DFT results

1. (Mg, Zr)-codoped w-AlN with Mg on 8.33% and Zr on 8.33% of cation sites, film orientation (0001), -2% biaxial strain, Al₄₀Mg₄Zr₄N₄₈ simulation cell, one quasi-random structure: r2SCAN+rVV10 (remark: not checked against measurements) lattice constant a 3.111 Å, lattice constant c 5.077 Å
2. planar-constrained hexagonal h-AlN with 16.7% of the cations replaced by La, -2% biaxial strain relative to the wurtzite phase's (0001) plane, one Al₄₀La₈N₄₈ SQS cell: r2SCAN (remark: not checked against measurements) lattice constant a 3.186 Å, lattice constant c 5.729 Å
3. L12 Ni₃Si: PBEsol lattice constant a 3.461 Å; vs experiment: a = 3.506 Å (β1, AuCu3 type)
4. rutile TiO₂ with 1 Mg_Ti and 2 H_i per 16-f.u. cell, lowest-energy configuration found, zero stress, space group P-1, axes of the ideal rutile cell with a ≤ b: r2SCAN+rVV10 (remark: not checked against measurements; the rutile cell can't hold a distortion that may lower it) lattice constant a 4.547 Å, lattice constant b 4.672 Å, lattice constant c 2.956 Å, volume per formula unit 31.40 Å³, largest deviation of a cell angle from 90° 0.5 degrees
5. ZrO₂ (polar orthorhombic, Pca2_1) co-doped with Al on 3.12% and Gd on 3.12% of cation sites, with charge-compensating vacancies on 1.56% of the O sublattice, zero pressure, one Zr₃₀AlGdO₆₃ SQS: LDA (remark: not checked against measurements) lattice constant a 5.215 Å, lattice constant b 5.028 Å, lattice constant c 5.051 Å
6. Cu1 Hf2 Si4 (Cmcm, orthorhombic), c < a < b setting: r2SCAN lattice constant a 3.662 Å, lattice constant b 32.514 Å, lattice constant c 3.650 Å
7. layered hexagonal (held flat) GaN with B on 16.7% of the cation sites, clamped to the wurtzite phase's (0001) plane at -2% biaxial strain, one quasi-random Ga40B8N48 cell: LDA (remark: not checked against measurements) lattice constant a 2.988 Å, lattice constant c 5.663 Å
8. ZrO₂ (polar orthorhombic, Pca2_1) co-doped with Gd on 6.25% and Ce on 3.12% of cation sites, with charge-compensating vacancies on 1.56% of the O sublattice, zero pressure, one Zr₂₉Gd₂CeO₆₃ SQS: r2SCAN (remark: not checked against measurements) lattice constant a 5.306 Å, lattice constant b 5.106 Å, lattice constant c 5.142 Å